First-principles data

With r2SCAN+D3, we obtain for amorphous As18Si11Te45.4Se25.6 (remark: a learned potential made the glass) a computed gap without tail states of 1.24 eV.
With r2SCAN+rVV10, we obtain for amorphous Sb60Se30Te10 (remark: a learned potential made the glass) a density of 5.789 g/cm³, a Young's modulus of 27.3 GPa, a mean coordination of 2.79, a mean bond length of 2.800 Å and a formation energy of -0.0355 eV/atom.
Calculations on non-crystalline HfO₂–Y₂O₃ (70.1 mol% HfO₂, 29.9 mol% Y₂O₃) with r²SCAN (remark: a learned potential made the glass) yield a static dielectric constant of 19.3.
With r2SCAN+rVV10, we obtain for non-crystalline Al₂O₃-HfO₂ (molar ratio 75.4:24.6) (remark: a learned potential made the glass) a density of 4.347 g/cm³, a Young's modulus of 164 GPa, a mean coordination of the cations of 4.89, a mean bond length of 1.866 Å and a formation energy of -3.30 eV/atom.
Calculations on amorphous Sn58Mg30Zn12 oxide with r2SCAN+rVV10 (remark: a learned potential made the glass) yield a density of 5.681 g/cm³, a Young's modulus of 123 GPa, a mean coordination of the cations of 5.39, a mean bond length of 2.048 Å and a formation energy of -2.02 eV/atom.
Calculations on amorphous In77Mg16Al7 oxide with r2SCAN+rVV10 (remark: a learned potential made the glass) yield a density of 6.205 g/cm³, a Young's modulus of 114 GPa, a mean coordination of the cations of 5.38, a mean bond length of 2.118 Å and a formation energy of -2.02 eV/atom.
Calculations on amorphous Si53H36N11 at 2.211 g/cm³ with r2SCAN with HSE06's shift (remark: a learned potential made the glass; this method failed a lab check: refractive index) yield a refractive index at 633 nm of 3.170.
Calculations on amorphous Ge50Sn6Te44 with r2SCAN with HSE06's shift (remark: a learned potential made the glass) yield a refractive index at 1550 nm of 4.876.